At the an optimally tuned hybrid (PBE-based) level, chalcopyrite AlCuSe₂ shows a tuned share of exact exchange at short range of 27.2 % and a spread of the Wannier function that it's tuned on of 3.24 Å².
According to an optimally tuned hybrid (PBE-based), AgBiS₂ in R3̄m, No. 166 has a tuned share of exact exchange at short range of 17.7 % and a spread of the Wannier function that it's tuned on of 3.64 Å².
According to an optimally tuned hybrid (PBE-based), marcasite-type P₂Ru has a tuned share of exact exchange at short range of 9.1 % and a spread of the Wannier function that it's tuned on of 4.59 Å².
According to an optimally tuned hybrid (PBE-based), Ag₂S₅Sr₂Zr in C2/m, No. 12 has a tuned share of exact exchange at short range of 33.2 % and a spread of the Wannier function that it's tuned on of 2.30 Å².
According to an optimally tuned hybrid (PBE-based), CsF₆Sb in R3̄, No. 148 has a tuned share of exact exchange at short range of 42.0 % and a spread of the Wannier function that it's tuned on of 0.56 Å².
According to an optimally tuned hybrid (PBE-based), CaO₈V₂Zr in I4̄m2, No. 119 has a tuned share of exact exchange at short range of 21.7 % and a spread of the Wannier function that it's tuned on of 1.04 Å².
At the an optimally tuned hybrid (PBE-based) level, CdGa2SnO6 in R3 shows a tuned share of exact exchange at short range of 23.5 % and a spread of the Wannier function that it's tuned on of 1.00 Å².
According to an optimally tuned hybrid (PBE-based), otavite (CCdO₃) has a tuned share of exact exchange at short range of 31.7 % and a spread of the Wannier function that it's tuned on of 2.31 Å².
At the an optimally tuned hybrid (PBE-based) level, Mg2CdZn2Se5 in Imm2 shows a tuned share of exact exchange at short range of 36.0 % and a spread of the Wannier function that it's tuned on of 2.65 Å².
At the an optimally tuned hybrid (PBE-based) level, Ag₂Ba₂Se₃ in R3̄m, No. 166 shows a tuned share of exact exchange at short range of 39.8 % and a spread of the Wannier function that it's tuned on of 2.93 Å².
According to an optimally tuned hybrid (PBE-based), AgInMg₂Te₄ in I4̄2m, No. 121 has a tuned share of exact exchange at short range of 36.9 % and a spread of the Wannier function that it's tuned on of 3.05 Å².
According to an optimally tuned hybrid (PBE-based), Zr3GeO8 in I-42m has a tuned share of exact exchange at short range of 24.2 % and a spread of the Wannier function that it's tuned on of 1.19 Å².